## TaN (Fm-3m), random substitution of nitrogen by oxygen, concentration 6% on the nitrogen sublattice, 2.9 per 100 sites overall
r²SCAN on PBEsol geometries results
remark: the perfect host distorts too
N(E_F): 0.32 states/(eV atom)

## surface-hydroxylated m-HfO2(-111) (2.3 OH_t and 2.3 OH_br per nm²), surface O atom (bonded to 2 H and Hf; accepting an H bond from O, donating an H bond to Se; 0.2 Å above the adsorbate-free surface's top heavy atom) beside reacted H2Se (split into HSe (on Hf) and H (on O)), surface coverage 0.76 nm⁻²
r²SCAN on r²SCAN+rVV10 geometries results
remark: other products may be lower
Bader atomic charge q(O) in the electronic ground state: -1.31 e
final-state partial charge on O from Bader analysis, including the charge of the core hole: -0.82 e

## scission of surface-bound Al(CH3)3 into surface-bound Al(CH3)2 and CH3 on Rh(111) predosed with Cl to 6.0 atoms/nm², in-plane cell area 1.01 nm²
rev-vdW-DF2 results
remark: the layer rearranges into a higher form than its reference, and a lower one may exist
TS Al···C distance (bond cleavage): 2.43 angstrom
TS imaginary mode frequency with a frozen slab (absolute value): 77 cm-1
net Bader charge of the adsorbate at the transition state: 0.89 e
zero-point energy correction to the forward activation energy: 0.00 eV

## amorphous In-Ga-Zn oxide (In:Ga:Zn = 5:1:3), In atom (neighbours O at 2.10, 2.10, 2.13, 2.22 and 2.23 Å; H at 2.02 Å; nearest metal Zn at 3.26 Å; 2.02 Å from the defect) at interstitial H (charge -1; as H on metal; nearest metals In at 2.0 Å, In at 2.0 Å, Zn at 2.4 Å, Zn at 2.8 Å and In at 3.6 Å)
LAK on r²SCAN geometries results
remark: such values missed their lab check, which had only other elements; a learned potential made the glass; usually not the lowest form at this charge
C_Q (e²qQ/h) of ¹¹⁵In: 116 MHz
electric field gradient asymmetry parameter: 0.75

## amorphous InGaZnO4 quenched at 3 K/ps, Zn atom (bonded to 5 O; 3.77 Å from the defect) at an O vacancy holding one H (charge -1; as H on metal; the missing O was bonded to 3 In; nearest metals In at 1.6 Å, In at 2.1 Å, In at 2.2 Å, Ga at 2.9 Å and Ga at 3.5 Å)
r2SCAN results
remark: not checked against measurements; a learned potential made the glass; metals trap two of the electrons, and in HSE06 such forms are almost never as stable as charge +1; without the cell's charged background, about 0.2 eV higher per unit of positive charge; with the core hole its sign may differ
initial-state Zn 1s binding energy relative to the average for zinc in the defect-free film: -0.16 eV
ΔE_B(Zn 1s, initial state) with respect to the same site in the defect-free cell: 0.11 eV

## alpha-quartz SiO2 (P3221), C on O's site next to Mg on Si's site, charge 0, spin 1, about C1 symmetry, nucleus: O with 2 Si at 1.61 to 1.62 Å, 3.09 Å from the atom with the most spin
HSE06 results
remark: the ground state is unsure
isotropic ¹⁷O HFCC: -5.25 MHz
b(¹⁷O) in A∥ = a + 2b: -1.04 MHz
¹⁷O C_Q: -5.48 MHz
asymmetry parameter η: 0.15
spin-up minus spin-down electron count in the atom's Voronoi cell: 0.017 electrons
net s-electron spin within the atom's projector augmented-wave sphere: 0.001 electrons

## diamond (C), oxygen–vacancy pair (VC–OC), charge -1, spin 3/2, about Cs symmetry, nucleus: O with 2 C at 1.42 Å, part of the defect, 2.05 Å from the atom with the most spin
r²SCAN on HSE06 geometries results
remark: the ground state is unsure; in a test radical the isotropic part was over 25% off the all-electron value
isotropic ¹⁷O HFCC: -53.9 MHz
b(¹⁷O) in A∥ = a + 2b: -6.47 MHz

## AlN(0001) with adsorbed H, reaction Ga(CH3)3(g) + H* → Ga(CH3)2* + CH4(g) (exchange with a surface group; the molecule's C atom bonds to the surface group's H atom, and the rest of the molecule stays on the surface) at a surface Al atom, three-quarters of the surface atoms H-terminated, A = 1.00 nm² per cell
r²SCAN+rVV10 results
remark: not checked against measurements; other bonds change too; the product isn't quite the equation's
energy barrier of the reverse surface reaction, from adsorbed products: 1.35 eV

## gas-phase dissociative electron attachment e⁻ + In(OiPr) → In + OiPr⁻
B2GP-PLYP-D3(BJ)//ωB97X-D3(BJ) results
remark: not checked against measurements
0 K thermochemical threshold energy: 1.82 eV

## a-C:H (36 at.% H, C96H54), reaction C=C + HF → C(F)-CH of one molecule with one C=C bond, at one 1.34 Å bond picked as typical, with the attacked C bonded to 3 C, and the double bond's other C to 1 H and 2 C at angles of 118° and 118° to the bond
rev-vdW-DF2 on r²SCAN+rVV10 geometries results
remark: the same calculation in r2SCAN+rVV10 missed its lab check on reaction energies; the glass is a bond-switching model
energy of reaction from the separated gas molecule and glass, negative when energetically favored: 0.17 eV

## tetragonal (P42/nmc) phase of ZrO2 doped with Al on 6.25% of cation sites, with 1.56% of the O sites vacant for charge compensation, in-plane lattice fixed to the polar phase's (001) plane at 0% biaxial strain, most stable orientation of this phase, one Zr30Al2O63 special quasirandom structure
r2SCAN results
remark: not checked against measurements
pseudocubic lattice parameter, shortest axis: 5.054 angstrom
pseudocubic lattice parameter b_pc, with a_pc ≤ b_pc ≤ c_pc: 5.081 angstrom
longest pseudocubic lattice parameter: 5.276 angstrom

## isolated slab with 8 metal-atom layers built from bulk P21/c Hf0.5Zr0.5O2 in the (110) orientation, Hf and Zr alternating from plane to plane, clean and uncapped
one-shot HSE06 on r²SCAN+rVV10 orbitals and geometries results
remark: this method missed its lab check; the k-mesh can miss a band edge
ionisation energy I from bulk E_v at the face with higher E_vac: 6.89 eV
ionization energy (IE) from the bulk VBM to the lower of the two faces' vacuum levels: 6.84 eV